First-principles data

Q: What does PET-OMat-S (machine-learned potential) give for orthorhombic W$_4$Ta (space group Fmmm, No. 69)?
A: The formation energy from the elements is 0.0 eV per atom.

Q: What does MACE-MPA-0 (machine-learned potential) give for WGeSn (space group C2/m) (remark: without LO-TO splitting)?
A: The top zone-centre optical mode is 219 cm⁻¹.